According to TPSS, tetragonal CaRu2Zn2B [P4/mmm] has a ΔE_f of -0.18 eV atom⁻¹.
At the LDA+SOC level, tetragonal SrZrPd2 [P4/mmm] shows a theoretical E_gap of 0.00 eV.
According to PET-OMat-S (machine-learned potential), monoclinic BaFeSO [P2_1/m] has an atomic volume of 21.0 Å³/atom.
At the HSE06 level, BaAg2TiF8 [P2/m] (+0.75% biaxial strain in the (100) plane) shows a theoretical lowest direct band-gap energy E_dir of 3.870 eV.
According to HSE06, cubic CdY3N [Pm-3m] has a Hill-averaged Poisson ratio of 0.191, a polycrystalline longitudinal sound velocity of 5.532 km/s, a polycrystalline transverse sound velocity of 3.420 km/s and a Debye temperature (elastic) of 398.0 K.
At the r²SCAN-L level, LaPtGe3 [I4mm] shows an atomic volume of 20.6 Å³/atom.
According to HSE06, cubic Sc3WO [Pm-3m] (remark: doubtful: it includes the strain energy of another functional's geometry) has a ΔE_f of -1.04 eV atom⁻¹.
At the optB86b-vdW level, orthorhombic Lu2Zn2Al4SiGe [Amm2] shows a mean density of states in a window of roughly ±0.2 eV centred on E_F of 0.476 states/eV per atom.
According to PET-MAD-S 1.6 (machine-learned potential), Ba2CaSnSe2S2 [P2/m] has an atomic volume of 29.9 Å³/atom.
At the PBEsol level, cubic BeZn3Te4 [P-43m] (+1.5% biaxial strain in the (111) plane, other dimensions held) (remark: without LO-TO splitting) shows a maximum zone-center phonon frequency (no LO-TO splitting) of 417 cm⁻¹.
According to PET-MAD-S 1.6 (machine-learned potential), Zr6AgIn [Pm-3] has a polycrystalline longitudinal sound velocity of 4.542 km/s, a polycrystalline transverse sound velocity of 2.362 km/s and a Debye temperature (elastic) of 281.4 K.
According to PET-OMat-S (machine-learned potential), monoclinic tungsten trioxide [P2_1/c] (-3% uniaxial strain along [100]) (remark: doubtful) has an elastic strain energy of 5.868 meV per atom and a uniaxial stress σ (positive in tension) of -4.645 GPa.
At the r2SCAN level, orthorhombic ZrTiPbN2 [Cmcm] (on the lattice of ZrTiPbO2) shows a theoretical E_gap of 0.00 eV.
At the r2SCAN level, RbK2ScCl6 [R-3] (remark: doubtful) shows a hole effective mass (harmonic mean over directions) of 7.469 m_e.
According to PBEsol, rhombohedral Zr2SnN [R3m] (remark: doubtful) has a ρ_0 × λ (∥ c) of 26.52 10⁻¹⁶ Ω m².
At the PET-OMat-S (machine-learned potential) level, rhombohedral Al2NP [R3m] shows an elastic tensor component C44 of 54.81 GPa, a Hill-averaged Poisson ratio of 0.269, a Vickers hardness (empirical model) of 9.083 GPa, a polycrystalline longitudinal sound velocity of 8.396 km/s, a polycrystalline transverse sound velocity of 4.721 km/s and a Debye temperature (elastic) of 631.1 K.